Formula, Space group, Case, Theory, Remark, Result
a-Ta2O5 (4.7 OH/nm²), -, "reaction O-H* + HfCl4 → O-HfCl3* + HCl at a full inhibitor layer of acetic acid (bound by AcOH + OH* → C2H3O2* + H2O; 3.9 per nm²), less one molecule per cell,, supercell area 1.27 nm², p_gas = 10 Pa", transition-state theory on r²SCAN+rVV10, not checked against measurements; one patch of a glass that a learned potential made; other bonds change too; the slab has a lower form; with estimated vibrations, common logarithm of the rate coefficient for the reverse process (per second) at 250 °C 10.0; Arrhenius activation energy for product desorption into the gas phase at 250 °C 0.44 eV; log10 of the prefactor of desorption of the gaseous product in s⁻¹ at 250 °C 15.5; log10 of the desorption rate constant of the gaseous product in s⁻¹ at 250 °C 11.2
gaseous C2F5COF, -, name: pentafluoropropionyl fluoride, ωB97X-D3(BJ), -, zero-point vibrational energy 1.067 eV
"substrate-free brookite-type TiO2 film ((100) orientation, 6 cation layers)", -, "orientation given for a 9.2 × 5.4 × 5.1 Å bulk cell, each surface with 1 NH in place of 1 O per 28 Å²", one-shot HSE06 on r²SCAN+rVV10 orbitals and geometries, not checked against measurements; sensitive to the arrangement of H; one-shot gaps come out too wide in this compound; the k-mesh can miss a band edge, bulk-referenced electron affinity (average of the two surfaces) 3.42 eV
Zr2Al, I4/mcm, r2SCAN structure, PBEsol + Boltzmann transport with a constant mean free path, the same calculation in r2SCAN missed its lab check, "ordinary R_H at 295 K (H ∥ a, low-field limit, negative if electron-like) 1.11 ×10⁻¹⁰ m³/C; low-field ordinary Hall coefficient R_H at 295 K for B ∥ c 3.07 ×10⁻¹⁰ m³/C; ordinary Hall coefficient R_0 in the weak-field limit at 295 K, averaged over directions (negative for electron-like carriers) 1.76 ×10⁻¹⁰ m³/C"
5-layer stack of H-MoTe2 in AbA BcB AbA BcB AbA stacking, -, "stacking written from the bottom layer up, anion sites capitalized", LDA, not checked against measurements; the LDA lacks long-range dispersion, binding energy per pair of adjacent layers 13.63 meV Å⁻²
"Si(100)-(2×1), with one H on each dimer atom", -, "reaction Si-H* + GaMe3 → Si-GaMe2* + CH4 (ligand exchange on a hydrogen-ended surface), 1.18 nm² cell", transition-state theory on rev-vdW-DF2//r²SCAN+rVV10, not checked against measurements, "lg(r/s⁻¹) per free surface site, gas → TS, 1 Torr, 100 °C -8.7; lg(r/s⁻¹) per free surface site, gas → TS, 1 Torr, 200 °C -6.8; lg(r/s⁻¹) per free surface site, gas → TS, 1 Torr, 300 °C -5.5; lg(r/s⁻¹) per free surface site, gas → TS, 1 Torr, 400 °C -4.6; log k (base 10, s⁻¹) referenced to the adsorbed state, T = 100 °C -1.3; log k (base 10, s⁻¹) referenced to the adsorbed state, T = 200 °C 1.6"
Al3Sc, Pm-3m, "slip by 1/6[11-2] on (111), between atomic planes 2.38 Å apart, under 2% compressive biaxial strain in the plane", r2SCAN, -, magnitude of the slip displacement vector 1.635 Å
B at the coincidence interface of Ir(111) with β-Si3N4(0001), -, "one solute atom per 1.60 nm², matched at 25:3 surface cells, rotated by 30°, Si3N4 strained by 3.2% and 3.2%", r2SCAN, "this method missed its lab check; an idealized interface, with no sites tried inside the Si3N4; the fracture surfaces are metastable; may not be fully relaxed", "effect of solute on work of separation, per solute atom, Rice-Wang (positive = cohesion-enhancing, negative = embrittling), Ir-side fracture surface carrying the solute 1.28 eV; solute-induced change in work of separation, with the solute on the Ir side after fracture 0.13 J/m2"
amorphous Al2O3 with 7.2 OH per nm², -, "full inhibitor layer of 1-hexyne (bound by BuCCH + H* → C6H11*), 1.11 nm² cell, 3.6 molecules per nm²", r²SCAN+rVV10, one patch of a glass that a learned potential made; sensitive to the site; the slab has a lower form; this layer may not form, maximum pinhole diameter after loss of the most weakly bound molecule 3.0 Å; fractional coverage based on van der Waals radii 0.91; largest gap diameter 1.6 Å; mean height of the topmost atoms of the molecules above the surface 5.3 Å
decomposition of surface-bound CFO to surface-bound CF and oxygen adatom on Ir(111), -, -, RPBE//rev-vdW-DF2, -, barrier height from the adsorbed reactant to the transition state 1.92 eV
gas-phase formation of TaHI4 and AlH2I from TaI5 and AlH3 via ligand exchange, -, -, ωB97X-D3(BJ), -, "d(Ta–H) of the new bond in the first product 1.72 Å; Mayer bond order of the new Ta-H bond in the first product 0.93; q_Ta (Hirshfeld, product 1) 0.34 e; length of the new aluminum–iodine bond in the second reaction product 2.45 Å; MBO of the newly formed Al–I bond in product 2 1.20; q_Hirshfeld(Al) in product 2 0.46 e"
F dopant at the O site of amorphous In-Zn-O with cation ratio In:Zn = 2:1, -, "O site, originally CN = 4 with r(O–In) = 2.07, 2.15, 2.23, 2.52 Å", HSE06, a learned potential made the glass; not checked against measurements; one site in one model, "ΔE for filling V_O with ½F2 (q = 0 → +1, E_F = E_CBM, negative if favorable) -4.23 eV; ΔE for filling V_O with ½F2 (q = +2 → +1, E_F = E_CBM, negative if favorable) -4.50 eV"
an O vacancy near the interface of amorphous HfO2 on amorphous InGaZn4O7, -, "5.5 Å into the amorphous HfO2 from interface 2, at a site bonded to 4 Hf", TASK, one site in one model; one charge is only metastable; a nearby site is lower; a lower state of another sort isn't counted; not converged with the cell's size; a lower structure may be missing; the same calculation in HSE06 missed its lab check, (+2/0) charge transition level above the a-InGaZn4O7 VBM 3.31 eV
gaseous triisopropoxoaluminium (Al(OiPr)3), -, "Al atom (bonded to 3 O), single molecule in vacuum", HSE06 ΔSCF on r²SCAN+rVV10 geometries, "its lab check passed, but lacked some of these elements", Al 2p3/2 BE shift from Al with 3 bonded Cl neighbors in AlCl3 vapor -2.75 eV
the gas-phase dissociative electron attachment e⁻ + ZrCl3(NC4H8) → ZrCl2(NC4H8)⁻ + Cl, -, ligand: pyrrolidino, B2GP-PLYP-D3(BJ)//ωB97X-D3(BJ), not checked against measurements, thermodynamic energy threshold E_thr at 0 K 4.29 eV
the aqueous oxidation of the Si-H bond of Si(SiH3)(PH2)(OH)-H (a cluster model of silicon with phosphorus) by peracetic acid, -, "3 further explicit waters, etchant at 1 mol/L, multistep oxidation", PBE0-D3(BJ)/SMD//B3LYP-D4, this method missed its lab check, "Gibbs energy change ΔG for forming the prereaction complex from the separated reactants at 25 °C 13.9 kJ mol⁻¹; Gibbs free energy of the first transition state (Si-O bond formation and 2 H transfers) relative to the separated reactants at 25 °C 70.7 kJ mol⁻¹; Gibbs free energy change for forming the intermediate adduct from the separated reactants at 25 °C 67.6 kJ mol⁻¹; ΔG‡ of TS2 for H transfer with O–H formation, Si–H cleavage and O–O cleavage at 25 °C, measured from the separated reactants 94.6 kJ mol⁻¹; Gibbs free energy of the product complex relative to the separated reactants at 25 °C -423.3 kJ mol⁻¹"
"CsCl-type IrAl(110) / NaCl-type TiN(111) (7 atomic planes, Ti-terminated) / CsCl-type IrAl(110) junction", -, "bottom-to-top order, 6:10:6 commensurate interface supercell (surface cells per layer), max. strain 1.3%, layer-to-layer twist of close-packed rows 19°, then 19°", RPBE, the same calculation in r2SCAN missed its lab check; an idealized interface, W_adh of the upper IrAl on TiN 3.57 J/m2
wet-etch step in which HF in water breaks the Si-Ge bond of the SiGe cluster model SiH2(GeH3)-GeH3, -, "3 additional explicit water molecules, 1 M etchant, associative mechanism", r²SCAN-D4/SMD//B3LYP-D4, this method missed its lab check; the change with temperature is unreliable; ωB97M-V's barriers for Ge and SiGe are far above those from measured etch rates, log10 of the Eyring rate constant per bond (s⁻¹) at 80 °C and 1 M etchant -1.8
As in place of one Si atom 0.3 Å below the Si-terminated C49-TiSi2(021) surface, -, axes a < c < b, BEEF-vdW on rescaled rev-vdW-DF2 geometries, the same calculation in rev-vdW-DF2 missed its lab check on pure metals; the real surface would probably be partly covered by its own adatoms, formation energy of substitutional As at the Si site relative to AsH3(g) − 3/2 H2(g) and Si(s) -1.67 eV; energy of segregation from the corresponding site 5.1 Å deep to this site (negative if favorable) -1.36 eV
"In-Ga-Zn oxide (amorphous, 3:1:1 metal atomic ratio)", -, "Ga atom (bonded to 4 O at 1.81 to 1.87 Å) (the higher in coupling of 2 such), no defects, quench #3", r2SCAN, such values missed their lab check; a learned potential made the glass, C_Q(⁷¹Ga) 12.7 MHz; quadrupolar asymmetry 0.68
the reaction N2H4* → NH2NH* + H* on Mo/N-terminated β-Mo2N(001), -, -, r²SCAN+rVV10//rev-vdW-DF2, not checked against measurements, ΔE_rxn (species adsorbed separately) -0.67 eV
"amorphous WO3 slab with a surface OH density of 4.1 per nm², modeling the native oxide on tungsten", -, "reaction [C2H3O2]* + MoO2Cl2 → Cl* + [C2H3O2]MoO2Cl at a full inhibitor layer of acetic acid (bound by AcOH + OH* → C2H3O2* + H2O; 3.4 per nm²), less one molecule per cell,, supercell area 1.46 nm², p_gas = 10 Pa", transition-state theory on HSE06-D3(BJ)//r²SCAN+rVV10, "not checked against measurements; from a constrained structure, not a true saddle; one patch of a glass that a learned potential made; with estimated vibrations", base-10 logarithm of the unimolecular rate constant from the adsorbed state in s⁻¹ at 400 °C -4.2
amorphous In-Ga-Zn oxide (In:Ga:Zn = 1:3:2), -, "H atom (neighbours Ga at 1.56 Å (which has 3 O), Zn at 1.91 Å (3 O); nearest O at 2.53 and 2.68 Å) at an O vacancy holding one H (charge +1; as H on metal; the missing O was bonded to 1 In, 1 Ga and 2 Zn; nearest metals Ga at 1.7 Å, Zn at 2.1 Å, Zn at 2.3 Å, In at 2.8 Å and Ga at 3.5 Å)", r2SCAN, "such values missed their lab check, which had only other elements; a learned potential made the glass", ²H C_Q 0.086 MHz; quadrupolar asymmetry 0.12
"single Na atom on free-standing graphene with a V_C monovacancy, 6% biaxial tensile strain", -, -, HSE06+rVV10 on r²SCAN+rVV10 geometries, not checked against measurements; the saddle is unconfirmed; assumes that the spin changes freely, "E_b for penetration through the sheet, from the landing site 3.03 eV"